{"compound": "α-cristobalite SiO2(101) surface with a single-silanol density of 4.9 nm⁻²", "system": "reaction O-H* + VOCl3 → O-VOCl2* + HCl (first ligand exchange), 1.63 nm² surface cell", "method": "transition-state theory on HSE06-D3(BJ)//r²SCAN+rVV10", "remark": "r2SCAN+rVV10 missed its lab check on barriers", "common logarithm of the barrier-crossing frequency per free site, in s⁻¹, from the gas at 1 Torr and 100 °C": 0.2, "common logarithm of the barrier-crossing frequency per free site, in s⁻¹, from the gas at 1 Torr and 200 °C": 0.2, "common logarithm of the barrier-crossing frequency per free site, in s⁻¹, from the gas at 1 Torr and 300 °C": 0.2, "common logarithm of the barrier-crossing frequency per free site, in s⁻¹, from the gas at 1 Torr and 400 °C": 0.2, "log10 k (s⁻¹) for barrier crossing from the adsorbed state, 100 °C": 5.8, "log10 k (s⁻¹) for barrier crossing from the adsorbed state, 200 °C": 7.1}
{"compound": "(111) surface of silicon with one F atop every top-layer Si atom", "system": "etch step (*Si)3Si• + SF4(g) → (*Si)3SiF + SF3(g) (the dangling bond taking F from SF4), 1.15 nm² surface cell", "method": "transition-state theory on HSE06-D3(BJ)//r²SCAN+rVV10 with a ωB97M-V cluster correction", "remark": "r2SCAN+rVV10 missed its lab check on barriers; semilocal DFT tends to lower or remove radicals' barriers", "log10 of the gas-surface reaction rate per open site in s⁻¹ at 1 Torr and 25 °C, gas phase as the initial state": 0.7, "log10 of the gas-surface reaction rate per open site in s⁻¹ at 1 Torr and 250 °C, gas phase as the initial state": 1.3, "log10 of the gas-surface reaction rate per open site in s⁻¹ at 1 Torr and 600 °C, gas phase as the initial state": 1.8, "log10 k (k in s⁻¹) at 25 °C, starting from the adsorbed state": 7.6, "log10 k (k in s⁻¹) at 250 °C, starting from the adsorbed state": 9.9, "log10 k (k in s⁻¹) at 600 °C, starting from the adsorbed state": 11.1}
{"compound": "Si(001)-(2×1) with spectator H adatoms and a single Ge atom in the closest equivalent top-layer site without a direct bond to the reaction site", "system": "reaction SiH2Cl2(g) → SiH2Cl* + Cl* (dissociative adsorption) at the two atoms of one dimer (bare Si and bare Si), 2.36 nm² surface cell", "method": "transition-state theory on r²SCAN+rVV10", "remark": "this method missed its lab check on barriers", "common logarithm of the barrier-crossing frequency per free site, in s⁻¹, from the gas at 1 Torr and 400 °C": 3.2, "common logarithm of the barrier-crossing frequency per free site, in s⁻¹, from the gas at 1 Torr and 600 °C": 2.8, "common logarithm of the barrier-crossing frequency per free site, in s⁻¹, from the gas at 1 Torr and 800 °C": 2.6, "common logarithm of the barrier-crossing frequency per free site, in s⁻¹, from the gas at 1 Torr and 1000 °C": 2.5, "log10 k (s⁻¹) for barrier crossing from the adsorbed state, 400 °C": 11.5, "log10 k (s⁻¹) for barrier crossing from the adsorbed state, 600 °C": 11.6}
{"compound": "Ge(100)-(2×1):Br with one Br per dimer atom", "system": "etch step (*Ge)2GeBr2 + HBr(g) → (*Ge)GeBr3 + *GeH (HBr breaking the Ge-Ge back bond; once the site has reacted with 1 Br2), 1.28 nm² surface cell", "method": "transition-state theory on HSE06-D3(BJ)//r²SCAN+rVV10", "remark": "r2SCAN+rVV10 missed its lab check on barriers; includes the strain of a crowded layer; one ligand starts as a bridge to another atom; other bonds change too", "log10 of the elementary-step rate per free surface site in s⁻¹ from the gas at p = 1 Torr and T = 25 °C": -29.6, "log10 of the elementary-step rate per free surface site in s⁻¹ from the gas at p = 1 Torr and T = 250 °C": -15.9, "log10 of the elementary-step rate per free surface site in s⁻¹ from the gas at p = 1 Torr and T = 600 °C": -8.4, "log₁₀ of the surface reaction rate constant k (s⁻¹) from the adsorbed state at 25 °C": -24.1, "log₁₀ of the surface reaction rate constant k (s⁻¹) from the adsorbed state at 250 °C": -9.0}